First-principles data

| crystal | symmetry | functional | superconducting temperature by isotropic Eliashberg theory [K] | observed |
|---|---|---|---|---|
| B2 RhY | Pm-3m | isotropic Eliashberg theory in PBEsol | 0.0 | - |
| ZrNb3 | P4/nmm | isotropic Eliashberg theory in PBEsol | 17.8 | Nb0.75Zr0.25 (alloy, bcc, Im-3m): superconducting temperature = 10.6 K |
| NiHg | Pm-3m | isotropic Eliashberg theory in PBEsol | 0.0 | - |
| zirconium germanide Zr2Ge | I4/mcm | isotropic Eliashberg theory in PBEsol | 0.0 | - |
| PdPt3 | Pm-3m | isotropic Eliashberg theory in PBEsol | 0.3 | - |
| Mg-Ga compound MgGa2 | P-62m | isotropic Eliashberg theory in PBEsol | 1.2 | - |
| NaCdPb | P4/nmm | isotropic Eliashberg theory in PBEsol | 0.1 | - |
| antiperovskite InSc3B | - | isotropic Eliashberg theory in PBEsol | 5.4 | - |
| 1T-Ta2CS2 | P-3m1 | isotropic Eliashberg theory in PBEsol | 1.3 | - |
| Hf2AuSb3 | P-4m2 | isotropic Eliashberg theory in PBEsol | 0.9 | - |
| Li-Ir compound Li2Ir | P6/mmm | isotropic Eliashberg theory in PBEsol | 0.0 | - |
| La3Th2 | R-3m | isotropic Eliashberg theory in PBEsol | 8.6 | - |
| Rh2CuH3 | P-3m1 | isotropic Eliashberg theory in PBEsol | 0.2 | - |
| lanthanum ruthenium silicide LaRu2Si2 | I4/mmm | isotropic Eliashberg theory in PBEsol | 0.0 | - |
| tantalum rhodium hydride TaRh3H | Pm-3m | isotropic Eliashberg theory in PBEsol | 0.0 | - |
| Ca-La-In compound CaLaIn2 | I4/mmm | isotropic Eliashberg theory in PBEsol | 0.0 | - |
| barium gallium germanide BaGa2Ge2 | I4/mmm | isotropic Eliashberg theory in PBEsol | 5.0 | - |
| TiNbIn | P63/mmc | isotropic Eliashberg theory in PBEsol | 0.0 | - |
| Zr-Nb-Ga compound Zr3NbGa2 | P-3m1 | isotropic Eliashberg theory in r2SCAN | 4.2 | - |
| LaThBe4Si4 | P4/mmm | isotropic Eliashberg theory in PBEsol | 3.1 | - |
| ScZrRhPd | F-43m | isotropic Eliashberg theory in PBEsol | 3.9 | - |
| Ra-Mg-Hg compound Ra3Mg2Hg | P-3m1 | isotropic Eliashberg theory in PBEsol | 0.0 | - |
| yttrium gallium nitride Y3GaN | Pm-3m | isotropic Eliashberg theory in PBEsol | 0.0 | - |
| lithium palladium germanide Li2PdGe | F-43m | isotropic Eliashberg theory in r2SCAN | 1.1 | - |
| Cu3Au-type InLa3 | - | isotropic Eliashberg theory in PBEsol | 10.8 | superconducting temperature = 10.4 K (maximum reported value) |
| sodium aluminum silicide NaAl2Si2 | P-3m1 | isotropic Eliashberg theory in PBEsol | 0.6 | - |
| Nb4BAs3 | R3m | isotropic Eliashberg theory in PBEsol | 0.0 | - |
| strontium palladium silicide SrPdSi3 | I4mm | isotropic Eliashberg theory in r2SCAN | 2.8 | - |
| La-Pd compound LaPd | Cmcm | isotropic Eliashberg theory in PBEsol | 0.2 | - |
| B19 MoRh | Pmma | isotropic Eliashberg theory in PBEsol | 1.6 | MoRh (phase not stated): superconducting temperature = 1.97 K |
| IrAl3 | Pm-3n | isotropic Eliashberg theory in PBEsol | 0.0 | - |
| silver palladium oxide AgPd3O3 | Pmm2 | isotropic Eliashberg theory in PBEsol | 0.0 | - |